Simulation summary

With r²SCAN+D3(BJ), we obtain for C10H8As3O6V (C2) an average electron effective mass of 1.04 m_e.
Calculations on As4Se2S3 (No. 15) with PBEsol+D3 yield an average electron effective mass of 0.55 m_e.
Calculations on C6H4S4 (P-1) (at 0.5 GPa) with MGGAC (remark: doubtful) yield an average electron effective mass of 2.48 m_e.
With MGGAC, we obtain for C3H9ClSi (No. 11) (+1.8% shear strain between [001] and [010]) an average electron effective mass of 0.55 m_e.